Li₂ZnTiO₄ in I4̄, #82 by r²SCAN => net magnetic moment 0.00 μB per atom